BaPtZn3 [I4mm], In substituting for Zn (5-fold site), 1 in 15; DFT (PBEsol); substitutional energy: -0.11 eV
baddeleyite-type TaNO, Au_Ta, 1-in-8 replacement; DFT (PBEsol); substitutional energy: 10.21 eV
rhombohedral BaTiO3 [R3m], Ge substituting for O, 1 in 21; r²SCAN+D3(BJ) (remark: doubtful: it includes the strain energy of another functional's geometry); substitutional energy: 9.93 eV
h-GaTe, P_Te, 1-in-16 replacement; r²SCAN+D3(BJ); substitutional energy: 0.92 eV
HgTi₂Cl₄ [P1̄], S_Cl (site 2 of 2), 1-in-16 replacement; rVV10; substitutional energy: 0.67 eV
PdZrAs [P31m], Ti_Zr, 1-in-9 replacement; rev-vdW-DF2 (remark: doubtful: it includes the strain energy of another functional's geometry); substitutional energy: 0.67 eV
Ge₇SSe₃Te₃ [Cm], Bi_Ge (site 2 of 7), 1-in-28 replacement; SG4 (remark: doubtful: it includes the strain energy of another functional's geometry); substitutional energy: 0.59 eV
Ag₃AuSc₂ [P4mm], Pb_Ag (next to 5 Ag and 5 Sc), 1-in-12 replacement; MACE-MPA-0 (machine-learned potential); substitutional energy: 0.68 eV